DFT results

Ti3GaO (space group Cmcm, #63) was studied in MACE-MPA-0 (machine-learned potential), where its atomic volume equals 13.6 Å3/atom. Within DFT (PBEsol), Mn2Fe5Co (space group I4mm) is found to have an atomic volume of 10.8 Å3/atom.